First-principles data

MgZrRhIn (space group F-43m, cubic) by r2SCAN => elastic stiffness constant C44 83.55 GPa, polycrystalline Poisson's ratio ν (Hill average) 0.324, aggregate compressional wave velocity V_P 4.969 km/s, speed of sound (shear waves, polycrystal) 2.536 km/s, Debye temperature Θ_D from the average sound velocity 323.1 K
Li₂RaGeSe₄ (space group I-42m, tetragonal), uniaxially strained by -0.8% along [100] by HSE06 => m_e* 0.40 m_0
Mg₃Lu₄Ga (space group P4/mmm, tetragonal), using the Mg₃Y₄Ga cell parameters by PBEsol => reflectance at 589 nm 56.65 %, n(589 nm) 2.318, optical extinction coefficient at a wavelength of 589 nm 3.222, n(193 nm) 0.881, optical extinction coefficient at a wavelength of 193 nm 2.056
Ni₇Ge₄ (space group Imm2, orthorhombic) by MACE-MPA-0 (machine-learned potential) => heat of formation -0.29 eV per atom